Calculated properties

crystal; case; theory; remark; Ē_ads per H atom (½ H2(g) reference, negative = exothermic) [eV]
a layer of atomic H on the Si/Ti-terminated C54-TiSi2(131) surface; axes a < b < c, 9.5 H atoms/nm²; BEEF-vdW on rescaled rev-vdW-DF2 geometries; the same calculation in rev-vdW-DF2 missed its lab check on pure metals; -0.08
atomic H adsorbed as a layer on the Si-terminated (110) face of Mo3Si; 10.3 H atoms/nm²; BEEF-vdW on rescaled rev-vdW-DF2 geometries; the same calculation in rev-vdW-DF2 missed its lab check on pure metals; 0.00
a layer of atomic H on the Si-terminated hexagonal MoSi2(10-11) surface; 9.8 H atoms/nm²; r2SCAN+rVV10 on rescaled rev-vdW-DF2 geometries; the same calculation in rev-vdW-DF2 missed its lab check on pure metals; -0.34